First-principles data

β-Si₃N₄(0001) slab capped with 6.0 NH₂/nm² and 6.0 NH/nm², etch step (*N)2(*NH)Ti(NH2) + HF(g) → (*N)2(*NH)TiF + NH3(g) (HF replacing NH2; Ti in place of the reacting Si atom), 1.50 nm² cell
functional: HSE06-D3(BJ)//r2SCAN+rVV10
computed band gap of the thin slab before the reaction step, including surface states: 4.12 eV
energy of the highest occupied state of the initial slab, referenced to vacuum: -4.87 eV
vacuum-referenced lowest unoccupied eigenvalue of the slab prior to the step: -0.75 eV
computed electronic gap of the thin product slab (surface states included, no gas-phase products present): 4.07 eV
top of the slab's occupied states relative to vacuum at the end of the step, with any evolved gas removed: -5.12 eV
vacuum-referenced energy of the slab's lowest unoccupied state after reaction and desorption of any volatile product: -1.05 eV